compound, case, method, remark, result
gas-phase reaction SiCl(CH3)3 + Si(OH)(NH2)3 → Si(CH3)3(OSi(NH2)3) + HCl, second reactant: a molecular model of a silanol on nitride; surface modeled: silicon nitride, transition-state theory with Eckart tunneling on ωB97M-V//ωB97X-D3(BJ), not checked against measurements, decadic logarithm of the reaction rate constant in cm³ per molecule per second at 100 °C in the high-pressure limit -28.3; decadic logarithm of the reaction rate constant in cm³ per molecule per second at 200 °C in the high-pressure limit -25.7; decadic logarithm of the reaction rate constant in cm³ per molecule per second at 300 °C in the high-pressure limit -24.0; decadic logarithm of the reaction rate constant in cm³ per molecule per second at 400 °C in the high-pressure limit -22.7
reaction of Ni(CH2CHCH2)2 with CH3OH to form Ni(CH2CHCH2)(CH3O) and CH3CHCH2 in the gas phase, -, transition-state theory with Eckart tunneling on PW6B95-D3(BJ)//ωB97X-D3(BJ), "the same calculation in ωB97M-V missed its lab check on rates; part of the path wasn't followed, so the barrier may be higher", decadic logarithm of the reaction rate constant in cm³ per molecule per second at 100 °C in the high-pressure limit -21.8; decadic logarithm of the reaction rate constant in cm³ per molecule per second at 200 °C in the high-pressure limit -20.1; decadic logarithm of the reaction rate constant in cm³ per molecule per second at 300 °C in the high-pressure limit -19.0; decadic logarithm of the reaction rate constant in cm³ per molecule per second at 400 °C in the high-pressure limit -18.2
the gas-phase abstraction Cu(dmap)2 + H → Cu(CH3N(CH2)CH2CH(CH3)O)(dmap) + H2, dmap: 1-dimethylamino-2-propoxide, transition-state theory with Eckart tunneling on PBE0-D3(BJ)//ωB97X-D3(BJ), not checked against measurements; spin-contaminated, decadic logarithm of the reaction rate constant in cm³ per molecule per second at 100 °C in the high-pressure limit -13.1; decadic logarithm of the reaction rate constant in cm³ per molecule per second at 200 °C in the high-pressure limit -12.7; decadic logarithm of the reaction rate constant in cm³ per molecule per second at 300 °C in the high-pressure limit -12.4; decadic logarithm of the reaction rate constant in cm³ per molecule per second at 400 °C in the high-pressure limit -12.2
gas-phase silylation reaction WF6 + SiH4 → W(SiH3)F5 + HF, -, transition-state theory with Eckart tunneling on r2SCAN-D4//ωB97X-D3(BJ), not checked against measurements, decadic logarithm of the reaction rate constant in cm³ per molecule per second at 100 °C in the high-pressure limit -41.6; decadic logarithm of the reaction rate constant in cm³ per molecule per second at 200 °C in the high-pressure limit -35.4; decadic logarithm of the reaction rate constant in cm³ per molecule per second at 300 °C in the high-pressure limit -31.3; decadic logarithm of the reaction rate constant in cm³ per molecule per second at 400 °C in the high-pressure limit -28.5
the gas-phase abstraction IrH(CO)4 + CH3 → Ir(CO)4 + CH4, -, transition-state theory with Eckart tunneling on ωB97M-V//ωB97X-D3(BJ), not checked against measurements; strong spin-orbit coupling is left out, decadic logarithm of the reaction rate constant in cm³ per molecule per second at 100 °C in the high-pressure limit -13.7; decadic logarithm of the reaction rate constant in cm³ per molecule per second at 200 °C in the high-pressure limit -13.5; decadic logarithm of the reaction rate constant in cm³ per molecule per second at 300 °C in the high-pressure limit -13.3; decadic logarithm of the reaction rate constant in cm³ per molecule per second at 400 °C in the high-pressure limit -13.2
reaction of In(CH3)3 with N2H4 to form In(NH2NH)(CH3)2 and CH4 in the gas phase, -, transition-state theory with Eckart tunneling on PW6B95-D3(BJ)//ωB97X-D3(BJ), the same calculation in ωB97M-V missed its lab check on rates, decadic logarithm of the reaction rate constant in cm³ per molecule per second at 100 °C in the high-pressure limit -23.8; decadic logarithm of the reaction rate constant in cm³ per molecule per second at 200 °C in the high-pressure limit -21.9; decadic logarithm of the reaction rate constant in cm³ per molecule per second at 300 °C in the high-pressure limit -20.5; decadic logarithm of the reaction rate constant in cm³ per molecule per second at 400 °C in the high-pressure limit -19.5
gas-phase ligand exchange Ir(EtCp)(chd) + AlCl3 → Ir(chd)Cl + Al(EtCp)Cl2, "chd: 1,3-cyclohexadiene", transition-state theory with Eckart tunneling on ωB97M-V//ωB97X-D3(BJ), "not checked against measurements; in ωB97M-V at 300 °C it's limited by the products' separation, so only an upper bound", decadic logarithm of the reaction rate constant in cm³ per molecule per second at 100 °C in the high-pressure limit -30.4; decadic logarithm of the reaction rate constant in cm³ per molecule per second at 200 °C in the high-pressure limit -25.7; decadic logarithm of the reaction rate constant in cm³ per molecule per second at 300 °C in the high-pressure limit -22.6; decadic logarithm of the reaction rate constant in cm³ per molecule per second at 400 °C in the high-pressure limit -20.4
reaction of Pt(CH2CHCH2)2 with CH3OH to form Pt(CH2CHCH2)(CH3O) and CH3CHCH2 in the gas phase, -, transition-state theory with Eckart tunneling on PBE0-D3(BJ)//ωB97X-D3(BJ), the same calculation in ωB97M-V missed its lab check on rates, decadic logarithm of the reaction rate constant in cm³ per molecule per second at 100 °C in the high-pressure limit -21.9; decadic logarithm of the reaction rate constant in cm³ per molecule per second at 200 °C in the high-pressure limit -20.3; decadic logarithm of the reaction rate constant in cm³ per molecule per second at 300 °C in the high-pressure limit -19.1; decadic logarithm of the reaction rate constant in cm³ per molecule per second at 400 °C in the high-pressure limit -18.3
gas-phase silylation reaction SiBr4 + Si2H6 → SiH3SiBr3 + SiH3Br, -, transition-state theory with Eckart tunneling on r2SCAN-D4//ωB97X-D3(BJ), not checked against measurements, decadic logarithm of the reaction rate constant in cm³ per molecule per second at 100 °C in the high-pressure limit -48.7; decadic logarithm of the reaction rate constant in cm³ per molecule per second at 200 °C in the high-pressure limit -41.3; decadic logarithm of the reaction rate constant in cm³ per molecule per second at 300 °C in the high-pressure limit -36.5; decadic logarithm of the reaction rate constant in cm³ per molecule per second at 400 °C in the high-pressure limit -33.1
gas-phase reaction Hf(MeCp)2(CH3)2 + SiH3NHSiH3 → Hf(N(SiH3)2)(MeCp)(CH3)2 + MeCpH, second reactant: a molecular model of an imide bridge; surface modeled: silicon nitride; MeCpH: 1-methylcyclopentadiene, transition-state theory with Eckart tunneling on r2SCAN-D4//ωB97X-D3(BJ), not checked against measurements, decadic logarithm of the reaction rate constant in cm³ per molecule per second at 100 °C in the high-pressure limit -32.2; decadic logarithm of the reaction rate constant in cm³ per molecule per second at 200 °C in the high-pressure limit -29.0; decadic logarithm of the reaction rate constant in cm³ per molecule per second at 300 °C in the high-pressure limit -26.8; decadic logarithm of the reaction rate constant in cm³ per molecule per second at 400 °C in the high-pressure limit -25.1
bimolecular gas-phase addition step SiH4 + OsO4 → OsO2(SiH3O)(OH), -, transition-state theory with Eckart tunneling on PBE0-D3(BJ)//ωB97X-D3(BJ), not checked against measurements; may be far slower at low pressure, decadic logarithm of the reaction rate constant in cm³ per molecule per second at 100 °C in the high-pressure limit -20.6; decadic logarithm of the reaction rate constant in cm³ per molecule per second at 200 °C in the high-pressure limit -18.9; decadic logarithm of the reaction rate constant in cm³ per molecule per second at 300 °C in the high-pressure limit -17.7; decadic logarithm of the reaction rate constant in cm³ per molecule per second at 400 °C in the high-pressure limit -16.8
gas-phase reaction Hf(CH3O)3Cp + cyclo[OSiH2OSiH2] → Hf(OSiH2OSiH2OCH3)(CH3O)2Cp, second reactant: a molecular model of a siloxane ring of two Si; surface modeled: silica, transition-state theory with Eckart tunneling on ωB97M-V//ωB97X-D3(BJ), "not checked against measurements; in ωB97M-V at 300 °C it's limited by collisions, so only an upper bound; overstated, as the saddle lies below the reactants", decadic logarithm of the reaction rate constant in cm³ per molecule per second at 100 °C in the high-pressure limit -9.6; decadic logarithm of the reaction rate constant in cm³ per molecule per second at 200 °C in the high-pressure limit -9.5; decadic logarithm of the reaction rate constant in cm³ per molecule per second at 300 °C in the high-pressure limit -9.5; decadic logarithm of the reaction rate constant in cm³ per molecule per second at 400 °C in the high-pressure limit -9.5
gas-phase reaction Hf(CH3O)(MeCp)2(CH3) + Si(NH2)4 → Hf(NHSi(NH2)3)(CH3O)(MeCp)(CH3) + MeCpH, second reactant: a molecular model of an amino group; surface modeled: silicon nitride; MeCpH: 1-methylcyclopentadiene, transition-state theory with Eckart tunneling on r2SCAN-D4//ωB97X-D3(BJ), "not checked against measurements; another of the model's groups binds in the highest saddle, which may lie too low", decadic logarithm of the reaction rate constant in cm³ per molecule per second at 100 °C in the high-pressure limit -25.8; decadic logarithm of the reaction rate constant in cm³ per molecule per second at 200 °C in the high-pressure limit -24.0; decadic logarithm of the reaction rate constant in cm³ per molecule per second at 300 °C in the high-pressure limit -22.8; decadic logarithm of the reaction rate constant in cm³ per molecule per second at 400 °C in the high-pressure limit -21.8
the gas-phase reaction Si(CH3)3(OCH3) + Si(OH)(CH3)(OSiH3)2 → Si(CH3)(OSiH3)2(OSi(CH3)3) + CH3OH, second reactant: a molecular model of a silanol beside a methyl; surface modeled: a low-k organosilicate, transition-state theory with Eckart tunneling on PW6B95-D3(BJ)//ωB97X-D3(BJ), not checked against measurements, decadic logarithm of the reaction rate constant in cm³ per molecule per second at 100 °C in the high-pressure limit -30.5; decadic logarithm of the reaction rate constant in cm³ per molecule per second at 200 °C in the high-pressure limit -27.8; decadic logarithm of the reaction rate constant in cm³ per molecule per second at 300 °C in the high-pressure limit -26.0; decadic logarithm of the reaction rate constant in cm³ per molecule per second at 400 °C in the high-pressure limit -24.7
gas-phase silylation reaction InF3 + Si2H6 → In(SiH3)F2 + SiH3F, -, transition-state theory with Eckart tunneling on PBE0-D3(BJ)//ωB97X-D3(BJ), not checked against measurements, decadic logarithm of the reaction rate constant in cm³ per molecule per second at 100 °C in the high-pressure limit -15.6; decadic logarithm of the reaction rate constant in cm³ per molecule per second at 200 °C in the high-pressure limit -15.4; decadic logarithm of the reaction rate constant in cm³ per molecule per second at 300 °C in the high-pressure limit -15.2; decadic logarithm of the reaction rate constant in cm³ per molecule per second at 400 °C in the high-pressure limit -15.0
reaction of RuCl4 with CH3OH to form Ru(CH3O)Cl3 and HCl in the gas phase, -, transition-state theory with Eckart tunneling on ωB97M-V//ωB97X-D3(BJ), this method missed its lab check on rates; a ground state's spin is unsure, decadic logarithm of the reaction rate constant in cm³ per molecule per second at 100 °C in the high-pressure limit -16.3; decadic logarithm of the reaction rate constant in cm³ per molecule per second at 200 °C in the high-pressure limit -15.7; decadic logarithm of the reaction rate constant in cm³ per molecule per second at 300 °C in the high-pressure limit -15.3; decadic logarithm of the reaction rate constant in cm³ per molecule per second at 400 °C in the high-pressure limit -15.0
gas-phase reaction MoO2Br2 + cyclo[NHSiH2NHSiH2] → MoO2(cyclo[NSiH2NHSiH2])Br + HBr, second reactant: a molecular model of a silazane ring of two Si; surface modeled: silicon nitride, transition-state theory with Eckart tunneling on ωB97M-V//ωB97X-D3(BJ), not checked against measurements; a structure keeps a stray imaginary mode, decadic logarithm of the reaction rate constant in cm³ per molecule per second at 100 °C in the high-pressure limit -22.2; decadic logarithm of the reaction rate constant in cm³ per molecule per second at 200 °C in the high-pressure limit -20.7; decadic logarithm of the reaction rate constant in cm³ per molecule per second at 300 °C in the high-pressure limit -19.7; decadic logarithm of the reaction rate constant in cm³ per molecule per second at 400 °C in the high-pressure limit -19.0
oxidative addition W(CO)5(g) + CH3CH2I(g) → W(C2H5)I(CO)5(g), -, transition-state theory with Eckart tunneling on PBE0-D3(BJ)//ωB97X-D3(BJ), the same calculation in ωB97M-V missed its lab check on rates; may be far slower at low pressure; backside and radical paths weren't searched, decadic logarithm of the reaction rate constant in cm³ per molecule per second at 100 °C in the high-pressure limit -20.9; decadic logarithm of the reaction rate constant in cm³ per molecule per second at 200 °C in the high-pressure limit -19.6; decadic logarithm of the reaction rate constant in cm³ per molecule per second at 300 °C in the high-pressure limit -18.8; decadic logarithm of the reaction rate constant in cm³ per molecule per second at 400 °C in the high-pressure limit -18.1
gas-phase reaction CH3CH2OH + Si(OH)3(Si(OH)3) → SiH(OH)3 + Si(OH)3(OCH2CH3), "second reactant: a molecular model of an oxygen vacancy, which is an Si-Si bond; surface modeled: silica", transition-state theory with Eckart tunneling on r2SCAN-D4//ωB97X-D3(BJ), not checked against measurements, decadic logarithm of the reaction rate constant in cm³ per molecule per second at 100 °C in the high-pressure limit -28.9; decadic logarithm of the reaction rate constant in cm³ per molecule per second at 200 °C in the high-pressure limit -26.2; decadic logarithm of the reaction rate constant in cm³ per molecule per second at 300 °C in the high-pressure limit -24.4; decadic logarithm of the reaction rate constant in cm³ per molecule per second at 400 °C in the high-pressure limit -23.1
RuCl2(CO)3 + AlH3 → RuHCl(CO)3 + AlH2Cl (gas-phase ligand exchange), -, transition-state theory with Eckart tunneling on r2SCAN-D4//ωB97X-D3(BJ), "not checked against measurements; in ωB97M-V at 300 °C it's limited by collisions, so only an upper bound; overstated, as the saddle lies below the reactants; the pair may be trapped as a complex", decadic logarithm of the reaction rate constant in cm³ per molecule per second at 100 °C in the high-pressure limit -9.4; decadic logarithm of the reaction rate constant in cm³ per molecule per second at 200 °C in the high-pressure limit -9.3; decadic logarithm of the reaction rate constant in cm³ per molecule per second at 300 °C in the high-pressure limit -9.3; decadic logarithm of the reaction rate constant in cm³ per molecule per second at 400 °C in the high-pressure limit -9.2
the gas-phase reaction CoCp(CO) + Si(OH)(OSiH3)3 → CoH(OSi(OSiH3)3)Cp(CO), second reactant: a molecular model of a lone silanol; surface modeled: silica, transition-state theory with Eckart tunneling on r2SCAN-D4//ωB97X-D3(BJ), "not checked against measurements; needs a change of spin, so may be far slower", "log₁₀ k_∞ at 100 °C (singlet PES, k_∞ in cm³ molec⁻¹ s⁻¹) -22.0; log₁₀ k_∞ at 200 °C (singlet PES, k_∞ in cm³ molec⁻¹ s⁻¹) -21.2; log₁₀ k_∞ at 300 °C (singlet PES, k_∞ in cm³ molec⁻¹ s⁻¹) -20.7; log₁₀ k_∞ at 400 °C (singlet PES, k_∞ in cm³ molec⁻¹ s⁻¹) -20.3"
the gas-phase abstraction Ti(CH3)Cl3 + H → Ti(CH3)Cl2 + HCl, -, transition-state theory with Eckart tunneling on ωB97M-V//ωB97X-D3(BJ), not checked against measurements; a far lower saddle may exist, decadic logarithm of the reaction rate constant in cm³ per molecule per second at 100 °C in the high-pressure limit -12.5; decadic logarithm of the reaction rate constant in cm³ per molecule per second at 200 °C in the high-pressure limit -12.0; decadic logarithm of the reaction rate constant in cm³ per molecule per second at 300 °C in the high-pressure limit -11.6; decadic logarithm of the reaction rate constant in cm³ per molecule per second at 400 °C in the high-pressure limit -11.4
SiF4 + BH3 → SiHF3 + BH2F (gas-phase ligand exchange), -, transition-state theory with Eckart tunneling on PBE0-D3(BJ)//ωB97X-D3(BJ), not checked against measurements, decadic logarithm of the reaction rate constant in cm³ per molecule per second at 100 °C in the high-pressure limit -19.9; decadic logarithm of the reaction rate constant in cm³ per molecule per second at 200 °C in the high-pressure limit -18.3; decadic logarithm of the reaction rate constant in cm³ per molecule per second at 300 °C in the high-pressure limit -17.3; decadic logarithm of the reaction rate constant in cm³ per molecule per second at 400 °C in the high-pressure limit -16.6
WO2Cl + HCl abstraction channel of the gas-phase H + WO2Cl2 reaction, -, transition-state theory with Eckart tunneling on PBE0-D3(BJ)//ωB97X-D3(BJ), not checked against measurements; strong spin-orbit coupling is left out, decadic logarithm of the reaction rate constant in cm³ per molecule per second at 100 °C in the high-pressure limit -12.7; decadic logarithm of the reaction rate constant in cm³ per molecule per second at 200 °C in the high-pressure limit -12.2; decadic logarithm of the reaction rate constant in cm³ per molecule per second at 300 °C in the high-pressure limit -11.9; decadic logarithm of the reaction rate constant in cm³ per molecule per second at 400 °C in the high-pressure limit -11.6
gas-phase reaction WF6 + cyclo[NHSiH2NHSiH2] → W(cyclo[NSiH2NHSiH2])F5 + HF, second reactant: a molecular model of a silazane ring of two Si; surface modeled: silicon nitride, transition-state theory with Eckart tunneling on PBE0-D3(BJ)//ωB97X-D3(BJ), not checked against measurements; a structure keeps a stray imaginary mode, decadic logarithm of the reaction rate constant in cm³ per molecule per second at 100 °C in the high-pressure limit -26.0; decadic logarithm of the reaction rate constant in cm³ per molecule per second at 200 °C in the high-pressure limit -23.6; decadic logarithm of the reaction rate constant in cm³ per molecule per second at 300 °C in the high-pressure limit -22.0; decadic logarithm of the reaction rate constant in cm³ per molecule per second at 400 °C in the high-pressure limit -20.9
gas-phase abstraction Ru(cymene)(tmm) + OH → Ru(cyclo[C(CH(CH3)2)CHCHC(CH2)CHCH])(tmm) + H2O, "cymene: p-cymene, tmm: trimethylenemethane", transition-state theory with Eckart tunneling on PW6B95-D3(BJ)//ωB97X-D3(BJ), "not checked against measurements; overstated, as the saddle lies below the reactants", decadic logarithm of the reaction rate constant in cm³ per molecule per second at 100 °C in the high-pressure limit -9.3; decadic logarithm of the reaction rate constant in cm³ per molecule per second at 200 °C in the high-pressure limit -9.6; decadic logarithm of the reaction rate constant in cm³ per molecule per second at 300 °C in the high-pressure limit -10.2; decadic logarithm of the reaction rate constant in cm³ per molecule per second at 400 °C in the high-pressure limit -10.6
the gas-phase abstraction IrCl3 + H → IrCl2 + HCl, -, transition-state theory with Eckart tunneling on PBE0-D3(BJ)//ωB97X-D3(BJ), "not checked against measurements; in ωB97M-V at 300 °C it's limited by collisions, so only an upper bound; overstated, as the saddle lies below the reactants; strong spin-orbit coupling is left out", decadic logarithm of the reaction rate constant in cm³ per molecule per second at 100 °C in the high-pressure limit -8.7; decadic logarithm of the reaction rate constant in cm³ per molecule per second at 200 °C in the high-pressure limit -8.6; decadic logarithm of the reaction rate constant in cm³ per molecule per second at 300 °C in the high-pressure limit -8.6; decadic logarithm of the reaction rate constant in cm³ per molecule per second at 400 °C in the high-pressure limit -8.5
gas-phase ligand exchange Ru(acac)2(CO)2 + SiH2Cl2 → Ru(acac)Cl(CO)2 + SiH2ClOC(CH3)(CHC(CH3)(O)), acac: acetylacetonate, transition-state theory with Eckart tunneling on PBE0-D3(BJ)//ωB97X-D3(BJ) (ωB97X-V for some structures), not checked against measurements, decadic logarithm of the reaction rate constant in cm³ per molecule per second at 100 °C in the high-pressure limit -27.7; decadic logarithm of the reaction rate constant in cm³ per molecule per second at 200 °C in the high-pressure limit -25.1; decadic logarithm of the reaction rate constant in cm³ per molecule per second at 300 °C in the high-pressure limit -23.4; decadic logarithm of the reaction rate constant in cm³ per molecule per second at 400 °C in the high-pressure limit -22.2
oxidative addition CuCl(g) + NH3(g) → CuH(NH2)Cl(g), -, transition-state theory with Eckart tunneling on ωB97M-V//ωB97X-D3(BJ), "this method missed its lab check on rates; needs a change of spin, so may be far slower; may be far slower at low pressure; the pair may be trapped as a complex; a path in another spin may be far faster", "log10 k_HPL (triplet pathway, T = 100 °C, k in cm³/molecule/s) -50.2; log10 k_HPL (triplet pathway, T = 200 °C, k in cm³/molecule/s) -42.2; log10 k_HPL (triplet pathway, T = 300 °C, k in cm³/molecule/s) -36.9; log10 k_HPL (triplet pathway, T = 400 °C, k in cm³/molecule/s) -33.1"
the gas-phase silylation Ni(acac)2 + SiH4 → Ni(SiH3)(acac) + Hacac, "Hacac: acetylacetone (enol), acac: acetylacetonate", transition-state theory with Eckart tunneling on PBE0-D3(BJ)//ωB97X-D3(BJ) (ωB97X-V for some structures), not checked against measurements; a ground state's spin is unsure, decadic logarithm of the reaction rate constant in cm³ per molecule per second at 100 °C in the high-pressure limit -31.1; decadic logarithm of the reaction rate constant in cm³ per molecule per second at 200 °C in the high-pressure limit -27.3; decadic logarithm of the reaction rate constant in cm³ per molecule per second at 300 °C in the high-pressure limit -24.7; decadic logarithm of the reaction rate constant in cm³ per molecule per second at 400 °C in the high-pressure limit -22.9
gas-phase reaction Al(CH3CH(CH3)O)(CH3)2 + SiH(OSiH3)3 → Al(Si(OSiH3)3)(CH3CH(CH3)O)(CH3) + CH4, second reactant: a molecular model of a hydride; surface modeled: silica, transition-state theory with Eckart tunneling on PBE0-D3(BJ)//ωB97X-D3(BJ), "not checked against measurements; another of the model's groups binds in the highest saddle, which may lie too low", decadic logarithm of the reaction rate constant in cm³ per molecule per second at 100 °C in the high-pressure limit -34.0; decadic logarithm of the reaction rate constant in cm³ per molecule per second at 200 °C in the high-pressure limit -30.4; decadic logarithm of the reaction rate constant in cm³ per molecule per second at 300 °C in the high-pressure limit -28.0; decadic logarithm of the reaction rate constant in cm³ per molecule per second at 400 °C in the high-pressure limit -26.2
WF6 + BCl3 → WClF5 + BCl2F (gas-phase ligand exchange), -, transition-state theory with Eckart tunneling on PW6B95-D3(BJ)//ωB97X-D3(BJ), not checked against measurements, decadic logarithm of the reaction rate constant in cm³ per molecule per second at 100 °C in the high-pressure limit -24.9; decadic logarithm of the reaction rate constant in cm³ per molecule per second at 200 °C in the high-pressure limit -22.5; decadic logarithm of the reaction rate constant in cm³ per molecule per second at 300 °C in the high-pressure limit -21.0; decadic logarithm of the reaction rate constant in cm³ per molecule per second at 400 °C in the high-pressure limit -19.9